Simulation summary

r2SCAN+rVV10 predicts that BiTlCs2Sb2 (space group #63) has a net magnetic moment μ of 0.00 μ_B/atom. r2SCAN predicts that Cr5Rb6S8 (space group #107) has an atomic volume of 27.6 Å^3/atom. a fit to the RPA's screening (on r2SCAN's bands) gives PbLi2GeS4 (space group #121) a screening wavenumber of 1.20 Å⁻¹. r2SCAN predicts that O1-lithium titanium disulfide has a K_0 of 61 GPa. r2SCAN+rVV10 predicts that GaPdTiLi (space group #216) has a heat of formation of -0.60 eV/atom. HSEsol predicts that Zn3K2CsAs3 (space group #187) has a computed smallest valence-to-conduction band separation at the same k-point of 1.13 eV, a density of 4.31 g/cc and a signed distance to the hull of all other phases (positive above) of 0 meV atom⁻¹. r2SCAN+rVV10 predicts that BeGeF4 (space group #4) has an energy of exfoliation of 33.7 meV/Å^2. PBEsol+DMFT at 1200 K, paramagnetic gives Sm2MnVO6 (space group P21/c) (double counting: following, kelvin: 1200) (remark: 4f levels left out; 4f moments left out) a DMFT-calculated electronic gap of the paramagnet of 0.7 eV, a largest long-time local moment (z component, paramagnetic DMFT) of 4.8 μ_B and a largest instantaneous local magnetic moment along one axis from DMFT of 4.78 μ_B. r2SCAN predicts that SrCaSiO4 (space group Pnma) has a density of 3.58 g/cc and an E_coh per atom of 6.10 eV/atom. As measured, SrCaSiO4 (α'L, Pna21) has a density of 3.946 g/cm³ (X-ray density). HSE06 gives SnBa2 (space group #62) a computed band-gap energy of 0.37 eV. r2SCAN+U gives KMn(SeO3)2 (space group P-1) a net magnetic moment μ of 0.40 μ_B/atom. r2SCAN+rVV10 gives PdMgBr6 (space group #34) a heat of formation of -0.76 eV/atom. r2SCAN predicts that Ni2PtCl6 (space group P-3m1) has a heat of formation of -0.78 eV/atom. r2SCAN predicts that IrMg3 (space group #194) has a heat of formation of -0.27 eV/atom. r2SCAN predicts that Ga4Pt2Ni (space group #123) has an atomic volume of 14.9 Å^3/atom. r2SCAN gives BeCo3Ti3B2 (space group #189) a net magnetic moment μ of 0.06 μ_B/atom. r2SCAN+U+rVV10 gives Ti2Co3Br12 (space group #8) a density of 4.52 g/cc and a signed distance to the hull of all other phases (positive above) of 1 meV atom⁻¹. r2SCAN predicts that AlAgAsCl7 (space group #186) has a net magnetic moment μ of 0.00 μ_B/atom. HSEsol predicts that B2 ruthenium monosilicide has an atomic volume of 12.0 Å^3/atom. r2SCAN predicts that Na3Ni2SbO6 (space group C2/m) has a largest site-resolved magnetic moment of 1.64 μ_B, a volume magnetization μ_0M of 0.00 T and a min(E_non-FM) − E_FM of -3 meV per magnetic atom. r2SCAN predicts that TaHfSi (space group #62) has a net magnetic moment μ of 0.00 μ_B/atom. PBE predicts that CrF2 (chromium difluoride) (space group #125) has a computed smallest valence-to-conduction band separation at the same k-point of 1.88 eV. r2SCAN+rVV10 gives Mg3SbBr3 (space group #221) a heat of formation of -1.18 eV/atom. r2SCAN predicts that NiV3B3 (space group #63) has an atomic volume of 9.2 Å^3/atom.